DFT results

crystal, case, theory, remark, result
bare Cu(111) surface, "reaction tBuCOOH → C5H9O2* + H* (by C-H scission; tBuCOOH = pivalic acid), 0.88 nm² cell, gas at 10 Pa", transition-state theory on r2SCAN+rVV10, this method missed its lab check on sticking probabilities; with estimated vibrations, log10 of the prefactor of the reaction from the adsorbed state in s⁻¹ at 250 °C 12.8; log10 of the forward rate constant from the adsorbed state (s⁻¹) at 250 °C -0.7
clean (100)-oriented TiN surface, "reaction CF3C2H4SH → C3H4F3S* + H* (by S-H scission, with the H going to the surface's N), 1.16 nm² cell, gas at 10 Pa", transition-state theory on r2SCAN+rVV10, this method missed its lab check on sticking probabilities; with estimated vibrations, log10 of the prefactor of the reaction from the adsorbed state in s⁻¹ at 250 °C 13.2; log10 of the forward rate constant from the adsorbed state (s⁻¹) at 250 °C 12.7
bare W(110) surface, "reaction Hf(NEtMe)4 → Hf(NEtMe)3* + NEtMe* (Hf(NEtMe)4 = tetrakis(ethylmethylamido)hafnium) at a full inhibitor layer of bis(dimethylamino)dimethylsilane (bound by SiMe2(NMe2)2 → SiC4H12N* + C2H6N*; 1.3 per nm²), 1.48 nm² cell, gas at 10 Pa", transition-state theory on r2SCAN+rVV10, "not checked against measurements; an unconfirmed saddle; the inhibitors move aside, over an unknown barrier; the top may be a constrained point on the way into the layer; with estimated vibrations", log10 of the prefactor of the reaction from the adsorbed state in s⁻¹ at 250 °C 9.6; log10 of the forward rate constant from the adsorbed state (s⁻¹) at 250 °C -13.9
bare Ru(0001) surface, "reaction [C2F3O2]* + Ru(EtCp)2 → EtCp* + [C2F3O2]Ru(EtCp)* (Ru(EtCp)2 = bis(ethylcyclopentadienyl)ruthenium) at a full inhibitor layer of CF3COOH (bound by CF3COOH → C2O2F3* + ½ H2; 6.3 per nm²), less one molecule per cell,, 1.57 nm² cell, gas at 10 Pa", transition-state theory on r2SCAN+rVV10, "not checked against measurements; from a constrained structure, not a true saddle; with estimated vibrations", log10 of the prefactor of the reaction from the adsorbed state in s⁻¹ at 250 °C 12.8; log10 of the forward rate constant from the adsorbed state (s⁻¹) at 250 °C -34.3
bare Mo(110) surface, "reaction Mo(PhEt)2 → Mo(PhEt)* + PhEt* (Mo(PhEt)2 = bis(ethylbenzene)molybdenum) at a full inhibitor layer of butanethiol (bound by BuSH → C4H9S* + ½ H2; 5.9 per nm²), less one molecule per cell,, 1.54 nm² cell, gas at 10 Pa", transition-state theory on r2SCAN+rVV10, "not checked against measurements; from a constrained structure, not a true saddle; the inhibitors move aside, over an unknown barrier; with estimated vibrations", log10 of the prefactor of the reaction from the adsorbed state in s⁻¹ at 250 °C 13.7; log10 of the forward rate constant from the adsorbed state (s⁻¹) at 250 °C -68.7
amorphous HfO2 surface bearing 6.7 OH groups per nm², "reaction [C2H3O2]* + HfCp(NMe2)3 → NMe2* + [C2H3O2]Hf(C5H5)(NMe2)2* (HfCp(NMe2)3 = (cyclopentadienyl)tris(dimethylamido)hafnium) at a full inhibitor layer of acetic acid (bound by AcOH + OH* → C2H3O2* + H2O; 6.7 per nm²), less one molecule per cell,, 1.19 nm² cell, gas at 10 Pa", transition-state theory on r2SCAN+rVV10, not checked against measurements; one patch of a glass that a learned potential made; with estimated vibrations, log10 of the prefactor of the reaction from the adsorbed state in s⁻¹ at 250 °C 8.1; log10 of the forward rate constant from the adsorbed state (s⁻¹) at 250 °C -15.2
bare Co(0001), "reaction EtOH → C2H5O* + H* (by C-H scission; EtOH = ethanol), 0.84 nm² cell, gas at 10 Pa", transition-state theory on r2SCAN+rVV10, this method missed its lab check on sticking probabilities, log10 of the prefactor of the reaction from the adsorbed state in s⁻¹ at 250 °C 11.8; log10 of the forward rate constant from the adsorbed state (s⁻¹) at 250 °C 4.4
β-Si3N4(0001) with 6.0 OH and 6.0 NH per nm², "reaction MoO2Br2 → MoO2Br2(HO)* (in which the surface's Si-O bond parts, with what it took from the surface in brackets), 1.50 nm² cell, gas at 10 Pa", transition-state theory on r2SCAN+rVV10, this method missed its lab check on sticking probabilities; the slab has a lower form; with estimated vibrations, log10 of the prefactor of the reaction from the adsorbed state in s⁻¹ at 250 °C 13.6; log10 of the forward rate constant from the adsorbed state (s⁻¹) at 250 °C -1.2
amorphous SiO2 with 4.1 OH per nm², "reaction O-[C3H9Si]* + MoO2Cl2 → O-MoO2Cl* + [C3H9Si]Cl at a full inhibitor layer of (diethylamino)trimethylsilane (bound by SiMe3(NEt2) + H* → SiC3H9* + C4H11N; 2.8 per nm²), less one molecule per cell,, 1.45 nm² cell, gas at 10 Pa", transition-state theory on r2SCAN+rVV10, not checked against measurements; one patch of a glass that a learned potential made; the slab has a lower form; with estimated vibrations, log10 of the prefactor of the reaction from the adsorbed state in s⁻¹ at 400 °C 13.2; log10 of the forward rate constant from the adsorbed state (s⁻¹) at 400 °C 1.7
"Cu2O(100) surface bearing 5.6 bridging OH groups per nm², representing the native oxide of copper", "reaction Ru(EtCp)(dmpd) → C14H19Ru* + H* (by C-H scission; Ru(EtCp)(dmpd) = (2,4-dimethylpentadienyl)(ethylcyclopentadienyl)ruthenium), 1.43 nm² cell, gas at 10 Pa", transition-state theory on r2SCAN+rVV10, this method missed its lab check on sticking probabilities; crowded by its periodic images; with estimated vibrations, log10 of the prefactor of the reaction from the adsorbed state in s⁻¹ at 250 °C 12.1; log10 of the forward rate constant from the adsorbed state (s⁻¹) at 250 °C -2.2
amorphous TiO2 surface bearing 4.1 OH groups per nm², "reaction O-[C6H11]* + HfCl4 → O-HfCl3* + [C6H11]Cl at a full inhibitor layer of 3-hexyne (bound by hexyne + H* → C6H11*; 2.7 per nm²), less one molecule per cell,, 1.46 nm² cell, gas at 10 Pa", transition-state theory on r2SCAN+rVV10, "not checked against measurements; from a constrained structure, not a true saddle; one patch of a glass that a learned potential made; with estimated vibrations", log10 of the prefactor of the reaction from the adsorbed state in s⁻¹ at 250 °C 13.1; log10 of the forward rate constant from the adsorbed state (s⁻¹) at 250 °C -7.8
H-passivated Si(100)-2×1 with each dimer atom bonded to one H, "reaction Si-H* + HfCp(OMe)3 → Si-Hf(C5H5)(OMe)2* + MeOH (HfCp(OMe)3 = (cyclopentadienyl)trimethoxohafnium), 1.18 nm² cell, gas at 10 Pa", transition-state theory on r2SCAN+rVV10, this method missed its lab check on sticking probabilities; with estimated vibrations, log10 of the prefactor of the reaction from the adsorbed state in s⁻¹ at 250 °C 11.4; log10 of the forward rate constant from the adsorbed state (s⁻¹) at 250 °C 0.3